compound; space group; case; method; remark; result
cubic gallium monophosphide; -; N_P-O_P, charge 0, spin 1/2, about Cs symmetry, nucleus: Ga with 4 P at 2.36 Å, 3.89 Å from the atom with the most spin, mean of 2 alike; DD-PBE0 on HSE06 geometries; -; atomic spin population (Voronoi partitioning) 0.019 electrons
In-Ga-Zn oxide (amorphous, 2:3:1 metal atomic ratio); -; 24 In atoms, quenched sample no. 7, free of defects; HSE06 on r2SCAN geometries; "such values missed their lab check, which had only other elements; a learned potential made the glass"; "all-site mean magnitude of C_Q (e²qQ/h) for ¹¹⁵In 202 MHz; mean absolute ¹¹⁵In C_Q of the 12 InO5 sites 221 MHz; mean absolute ¹¹⁵In C_Q of the 10 InO6 sites 189 MHz"
wurtzite beryllium monoxide; P6_3mc, hexagonal; K_i diffusion, path: the lowest for long-range travel within one plane, charge +1; r2SCAN; not checked against measurements; "lowest eigenvalue of the saddle-point elastic dipole tensor relative to the orientation-averaged ground state (positive for lattice expansion) -10.2 eV; middle eigenvalue of ΔP = P_saddle − ⟨P_ground state⟩, with ⟨ ⟩ the average over orientations (positive for lattice expansion) -7.5 eV; maximum eigenvalue of the elastic dipole difference P_saddle − ⟨P_gs⟩, with ⟨ ⟩ the average over orientations (positive = expansive) 18.6 eV"
wurtzite-type AlN with yttrium substituted on 8.33% of the cation sites; -; (0001) film, ε_xx = ε_yy = -3%, single SQS cell (Al44Y4N48), lowest unconstrained switching pathway found, 48 f.u. switched; LDA; not checked against measurements; energy barrier for polarization reversal 79.4 meV per formula unit
non-crystalline In2O3; -; O atom (bonded to 4 In at 2.13 to 2.37 Å), quenched sample no. 6, free of defects; HSE06 on r2SCAN geometries; "such values missed their lab check; a learned potential made the glass"; electric quadrupole coupling constant C_Q of the O-17 nucleus -2.47 MHz
W(110)-(2×1) with 0.5 ML of O in threefold hollow sites; -; "O atom (in O2Ru; bonded to Ru, and to 2 W of the surface) of reacted RuO4 (split into O2Ru (on W) and 2 × O (on W)), coverage 0.88 × 10¹⁴ cm⁻²"; r2SCAN ΔSCF on r2SCAN+rVV10 geometries; "not checked against measurements; other products may be lower"; "ΔBE(O 1s) vs. O bonded to Ru in RuO4(g) (adsorbate-free surface work function Φ added) -4.25 eV; O 1s BE shift, initial-state part (adsorbate-free surface WF added, reference: O bonded to Ru in gas-phase RuO4) -1.28 eV; electronic relaxation part of the work-function-corrected oxygen 1s XPS shift vs. O attached to Ru in RuO4 vapour (Φ of the adsorbate-free surface added) -2.97 eV"
H2 adsorbed on the Cl-precovered (7.8 nm⁻²), Al/Ir-terminated IrAl(110) surface; -; 1.02 nm² of surface per periodic cell; optB88-vdW//rev-vdW-DF2; the same calculation in rev-vdW-DF2 missed its lab check on clean surfaces; surface binding energy of the adsorbate, E_b (negative if bound) -0.07 eV
orthorhombic LuSi (lutetium monosilicide); Cmcm, orthorhombic; Lu_i; PBEsol + transition-state theory with r2SCAN vibrations; "the same calculation in r2SCAN missed its lab check on diffusion in compounds; its lowest form is Lu on Si's site plus Si interstitial"; base-10 logarithm of the c-axis defect diffusivity in cm²/s at 300 °C -14.0
C2H5(ads) → C2H4(ads) + H(ads) on HfN(100) with mixed Hf/N termination; -; -; harmonic transition-state theory on optB88-vdW//rev-vdW-DF2; the same calculation in rev-vdW-DF2 missed its lab check on barriers; "log10 of the forward rate constant in s⁻¹ at 200 °C 2.7; log10 of the forward rate constant in s⁻¹ at 300 °C 4.6; log10 of the forward rate constant in s⁻¹ at 400 °C 5.9; log10 of the reverse rate constant in s⁻¹ at 300 °C, per site at unit coverages 5.4"
the reaction Ti(N(CH3)2)3(Cp)* → Ti(N(CH3)2)2(Cp)* + N(CH3)2* on Si/Ti-terminated C54-TiSi2(131) (axes a < b < c); -; -; harmonic transition-state theory on r2SCAN+rVV10//rev-vdW-DF2; the same calculation in rev-vdW-DF2 missed its lab check on barriers; "log10 of the reverse rate constant in s⁻¹ at 300 °C, per site at unit coverages -14.9; log10 of the reaction probability per incident gas molecule at 300 °C 0.0"
stibnite antimony(III) sulfide; -; Ta_i; r2SCAN+rVV10 with HSE06 band edges; a lower state may be missing; zero-phonon energy for hole capture at a centre of charge +3 0.94 eV
thermal ALD of Rh on Rh(211) from Rh(MeCp)(chd), then O3, then H2; -; doses: 10 Pa for 2 s then 100 Pa for 10 s then 100 Pa for 10 s, with 5 s purges, chd: 1,3-cyclohexadiene; a mean-field microkinetic model on optB88-vdW//rev-vdW-DF2 (worse than guessing on published processes); "this model missed its lab check; every site acts as a step edge in the model; the precursor already loosens a ligand as it lands; the model has no sink for the precursor's carbon, so any that stays limits growth; unlimited, CVD-like growth from an endless supply of gas, with solid C favoured"; "net per-cycle Rh growth at 200 °C 470 atoms/nm²; net per-cycle Rh growth at 300 °C 150 atoms/nm²; net per-cycle Rh growth at 400 °C 120 atoms/nm²"
hydroxyl-terminated hexagonal La2O3(0001) with a surface OH density of 10.0 nm⁻²; -; reaction OH* + NH3 → NH2* + H2O (surface group's replacement), cell cross-section 1.20 nm² parallel to the surface; ωB97M-V//r2SCAN+rVV10; not checked against measurements; "adsorption energy before reaction, E(adsorbed) − E(separated) -0.56 eV; energy of reaction from isolated reactants to isolated products, at the best site identified 0.87 eV"
glassy Ta2O5; -; one Kr atom, at one cell's bottleneck, in a ring of 8 Ta and 8 O atoms, centred 1.63 Å from the nearest atom of the undisturbed glass, closest contact Kr to O 2.58 Å, at the transition state; r2SCAN+rVV10; "a learned potential made the glass; bonds of the glass change"; "highest harmonic frequency of the guest (host atoms fixed) 240 1/cm; rigid-host harmonic frequency ω of guest mode 2 (in descending order of frequency) 140 1/cm"
adsorbed AlH(CH3) on the Al-terminated ZrAl3(110) slab in the D0₂₃ structure; -; -; rev-vdW-DF2; this method missed its lab check; formation energy relative to Al(s) and CH4(g) -0.18 eV
amorphous oxide of Ga and Zn in the atomic ratio 1:5; -; O atom (bonded to 1 Ga and 3 Zn at 1.93 to 2.07 Å), quenched sample no. 3, free of defects; HSE06 on r2SCAN geometries; "such values missed their lab check; a learned potential made the glass"; electric quadrupole coupling constant C_Q of the O-17 nucleus -2.57 MHz
orthorhombic Mo2C (molybdenum hemicarbide); Pbcn, orthorhombic; Y diffusion by exchange with a vacancy, substituting for Mo, with an Mo vacancy partner, cell setting a < c < b, rich conditions bounded by the elemental phases or by spontaneous vacancy formation, other compounds neglected; PBEsol on r2SCAN geometries; "the same calculation in r2SCAN missed its lab check; diffusion in real samples may be far faster"; "Q with thermal equilibrium vacancies (Mo-rich limit) 5.45 eV; Q with thermal equilibrium vacancies (C-rich limit) 5.14 eV"
hydroxylated β-Ga2O3(010), with 5.8 terminal OH and 5.8 bridging OH per nm²; -; "C atom (in CH3O; bonded to 3 H and O) of the adsorbed product of the step OH* + MeOH → OMe* + H2O, coverage 0.73 per nm²"; r2SCAN on r2SCAN+rVV10 geometries; the product may have lower forms; "C Bader charge (ground state) 0.48 e; Bader charge on core-ionised C, counting the hole's positive charge -0.58 e; number of electrons gained by the adsorbate on core-hole formation from Bader analysis, which overestimates the charge transfer 0.17"
Ru(OH)/RuAl(110) with mixed Al/Ru termination; -; -; r2SCAN+rVV10//rev-vdW-DF2; "the same calculation in rev-vdW-DF2 missed its lab check; the slab's lower magnetic state isn't used"; formation energy E_f with respect to solid ruthenium and gaseous H2O and H2 0.68 eV
amorphous In-Zn oxide (In:Zn = 2:1); -; In atom (bonded to 4 O at 2.07 to 2.14 Å), defect-free, quenched sample 6; r2SCAN; "such values missed their lab check, which had only other elements; a learned potential made the glass"; "¹¹⁵In C_Q 172 MHz; EFG asymmetry parameter η 0.81"
bare cubic TaN(100), distorted; -; F atom (bonded to W) of intact adsorbed WF6, coverage 0.65 per nm²; RPBE ΔSCF on r2SCAN+rVV10 geometries; "not checked against measurements; the thin slab distorts; the surface is metastable, as it has a lower form; a lower magnetic state wasn't used; the slab is probably too thin, so it may be 0.4 eV off; a bond of the surface opens"; ΔBE(F 1s) vs. F bonded to W in WF6(g) (adsorbate-free surface work function Φ added) -6.41 eV
α-cristobalite SiO2(101) with 4.9 single silanols per nm²; -; band of the antisymmetric Si-O stretch of O bonded to two Si (one mode per cell) at the reacting site before the step O-SiMe3* + SiCl4 → O-SiCl3* + SiMe3Cl (earlier: SiMe3(NMe2) binds at O-H and loses NMe2 as HNMe2), 1.6 nm² cell; HSE06-D3(BJ); such values missed their lab check in r2SCAN+rVV10; ν̃_harm 1108 1/cm
SiH2Cl2 adsorbate on a clean GaSb(110) substrate; -; molecular adsorption, coverage 0.63 nm⁻²; HSE06-D3//r2SCAN+rVV10; "the same calculation in r2SCAN+rVV10 missed its lab check; at best metastable, as a reacted form is lower in r2SCAN+rVV10"; adsorption energy, negative when adsorption is favourable -0.66 eV
elementary step Al(CH3)3Cl* + * → Al(CH3)2Cl* + CH3* on Ru(0001); -; -; rev-vdW-DF2; "this method missed its lab check; a bond is so stretched that an adsorbate may be little more than its pieces; the top lies below the separated reactants or products"; transition-state energy relative to the adsorbed reactant 0.10 eV
elementary step BHI2* + * → BHI* + I* on Mo(110); -; -; harmonic transition-state theory on optB88-vdW//rev-vdW-DF2; "the same calculation in rev-vdW-DF2 missed its lab check on barriers; no saddle, as the path falls straight to the products; further bonds break past the saddle"; "log10 of the forward rate constant in s⁻¹ at 200 °C 11.8; log10 of the forward rate constant in s⁻¹ at 300 °C 11.9; log10 of the forward rate constant in s⁻¹ at 400 °C 12.0; log10 of the reverse rate constant in s⁻¹ at 300 °C, per site at unit coverages -15.8; log10 of the reaction probability per incident gas molecule at 300 °C 0.0"
reconstructed hydroxylated tetragonal SrTiO3(001) with SrO termination, μ2-OH bridging two Sr plus lattice OH, after substitution of 0.8 OH/nm² by Br; -; reaction OH(surface) + HBr(g) → Br(surface) + H2O(g), simulation cell with a 1.21 nm² cross-section parallel to the surface; rev-vdW-DF2//r2SCAN+rVV10; not checked against measurements; average reaction energy from zero to this coverage -1.14 eV
P42/nmc tetragonal HfO2, Mg on 6.25% of cation sites, compensating O vacancies on 3.12% of O sites; -; coherent with the (111) plane of the polar phase at -2% biaxial strain, in its own most stable orientation, one SQS supercell (Hf30Mg2O62); r2SCAN+rVV10; the tetragonal cell is distorted, and is tetragonal only on average; "mean Mg charge state from Bader partitioning, positive for electron loss 1.77 e; mean Hf charge state from Bader partitioning, positive for electron loss 2.72 e; mean O charge state from Bader partitioning, positive for electron loss -1.38 e"
elementary step Ir(CH2CH)(C2H4)* + * → Ir(C2H4)* + CH2CH* on Ir(100); -; -; r2SCAN+rVV10//rev-vdW-DF2; this method puts whole depositions too far uphill; reaction energy at infinite separation of the adsorbed species -0.27 eV
diamond cubic elemental silicon; Fd-3m, cubic; Ti_i, charge 0, spin 1, about C3v symmetry, nucleus: Si with 4 Si at 2.36 Å, 5.96 Å from the atom with the most spin, mean of 3 alike; HSE06; the ground state is unsure; "atomic spin population (Voronoi partitioning) -0.001 electrons; N_s↑ − N_s↓ in the atom's PAW sphere -0.001 electrons"
In-Ga-Zn oxide (amorphous, 4:1:1 metal atomic ratio); -; "In atom (bonded to 6 O; 3.82 Å from the defect) at interstitial H (charge +1; as a hydroxyl; nearest metals Ga at 2.6 Å, In at 2.6 Å, In at 2.8 Å, In at 3.0 Å and In at 3.3 Å)"; r2SCAN; "not checked against measurements; a learned potential made the glass; the structure isn't a minimum in HSE06; includes a lasting rearrangement of the glass; without the cell's charged background, about 0.2 eV higher per unit of positive charge; with the core hole its sign may differ"; "initial-state In 1s binding energy relative to the average for indium in the defect-free film -0.04 eV; In 1s BE shift (initial state only, same atom, defective minus pristine) 0.04 eV"
cubic CoAl (cobalt monoaluminide); Pm-3m, cubic; disorder due to antisite defects, Bragg–Williams order parameter 0.51, with 1 for perfect order and 0 for complete disorder, initialized ferromagnetically; LDA on PBEsol geometries; a cell changed shape, which a film might not allow; "g(E_F), electronic density of states per atom at the Fermi level 0.86 states/(eV atom); E − E_perfect per atom 0.335 eV/atom"
zinc blende gallium monoarsenide; F-43m, cubic; Ti_i, charge +2, spin 1, about C3v symmetry, nucleus: Ga with 4 As at 2.36 to 2.53 Å and 1 Ti at 2.71 Å, 2.71 Å from the atom with the most spin; HSE06; the isotropic part lacks core polarization; "smallest-magnitude principal value of the ⁶⁹Ga hyperfine tensor -11.5 MHz; middle principal value of A(⁶⁹Ga) by magnitude -12.0 MHz; largest-magnitude principal value of the ⁶⁹Ga hyperfine tensor -12.0 MHz"